First-principles data

r2SCAN+rVV10 run on (ClO2)SbF6 (space group P2/c) finished: bulk over shear modulus = 1.76, longitudinal sound speed = 3.14 km/s, transverse sound speed = 1.78 km/s, mean sound speed = 1.98 km/s, Debye temperature = 246 K, minimum lattice thermal conductivity = 0.64 W/(m K)
r2SCAN+rVV10 run on BaLaAgTe2Se (space group Cmcm) finished: bulk over shear modulus = 1.75, longitudinal sound speed = 3.46 km/s, transverse sound speed = 1.97 km/s, mean sound speed = 2.19 km/s, Debye temperature = 206 K, minimum lattice thermal conductivity = 0.41 W/(m K)
r2SCAN run on Sc4AuC2Bi (space group P-6m2) (remark: metallic, and in good metals electrons carry most of the heat) finished: bulk over shear modulus = 1.96, longitudinal sound speed = 4.93 km/s, transverse sound speed = 2.72 km/s, mean sound speed = 3.03 km/s, Debye temperature = 345 K, minimum lattice thermal conductivity = 0.85 W/(m K)
r2SCAN run on ScHf2Co2 (space group P4/mbm) (remark: metallic, and in good metals electrons carry most of the heat) finished: bulk over shear modulus = 4.70, longitudinal sound speed = 3.91 km/s, transverse sound speed = 1.59 km/s, mean sound speed = 1.80 km/s, Debye temperature = 208 K, minimum lattice thermal conductivity = 0.59 W/(m K)
r2SCAN run on Cu15Nb2V3S20 (space group P-42m) finished: bulk over shear modulus = 1.62, longitudinal sound speed = 4.52 km/s, transverse sound speed = 2.63 km/s, mean sound speed = 2.92 km/s, Debye temperature = 320 K, minimum lattice thermal conductivity = 0.74 W/(m K)
r2SCAN+U run on MgSnVF6 (space group P-31c) finished: bulk over shear modulus = 3.06, longitudinal sound speed = 5.12 km/s, transverse sound speed = 2.45 km/s, mean sound speed = 2.75 km/s, Debye temperature = 339 K, minimum lattice thermal conductivity = 0.95 W/(m K)
r2SCAN run on Sr2GaSi (space group P2_1/m) (remark: metallic, and in good metals electrons carry most of the heat) finished: bulk over shear modulus = 1.34, longitudinal sound speed = 4.52 km/s, transverse sound speed = 2.76 km/s, mean sound speed = 3.05 km/s, Debye temperature = 294 K, minimum lattice thermal conductivity = 0.59 W/(m K)
r2SCAN+U run on inverse weberite ZnFeF5·2H2O finished: bulk over shear modulus = 1.97, longitudinal sound speed = 5.73 km/s, transverse sound speed = 3.15 km/s, mean sound speed = 3.52 km/s, Debye temperature = 485 K, minimum lattice thermal conductivity = 1.4 W/(m K)